Q: What does PBEsol + Landauer transport give for the (42-61) boundary between twin-related grains of close-packed hexagonal Ru (remark: the same calculation in r2SCAN missed its lab check)?
A: The resistance–area product (RA) is 0.687 fΩ m², the mean electron reflection probability is 50.3 % and the area-normalized Landauer conductance is 0.7319 ×10¹⁵ S/m².

Task: estimate the r2SCAN+rVV10//rev-vdW-DF2 result for Ta(NH2)Cl4* dissociation to Ta(NH2)Cl3* + Cl* over ε-TaN(10-11) with N termination (remark: this method puts whole depositions too far uphill; a bond is so stretched that an adsorbate may be little more than its pieces).
Answer: reaction energy for separately adsorbed reactants and products -1.37 eV

Task: estimate the r2SCAN+rVV10 result for the reaction SiH3CH3(g) → SiH2CH3* + H* (dissociative adsorption) at the two atoms of one dimer (bare Ge and bare Ge) on clean Si(001)-(2×1) with a top layer of Ge (2.36 nm² simulation cell) (remark: not checked against measurements).
Answer: adsorption energy before reaction, E(adsorbed) − E(separated) -0.52 eV and E_rxn (product vs. separated reactants) -1.68 eV

Q: What does RPBE//rev-vdW-DF2 give for the reaction MoO(NH3)Cl* → MoO(NH2)Cl* + H* on Mo/N-terminated β-Mo2N(001) (remark: this method puts whole depositions too far uphill)?
A: The reaction energy for separately adsorbed reactants and products is -0.17 eV.